r2SCAN+rVV10 gives a parallel bilayer of Bi2Te3 with its upper layer shifted 5/6 of the cell's long diagonal from AbCaB BcAbC stacking (sites lettered from the bottom, anions in capitals, AbCaB CaBcA is at 1/3) (remark: not checked against measurements) an energy relative to AbCaB CaBcA stacking of 94.38 meV per unit cell and an interlayer distance between facing atomic planes of 3.664 Å.